Computed values

Cd6SSe2Te3 (No. 6); GGA-PBEsol; mean Cd-site bond distance (CN = 4) 2.708 angstrom
Cd4Mg2SeTe5 (No. 8); r²SCAN; mean Cd-site bond distance (CN = 4) 2.810 angstrom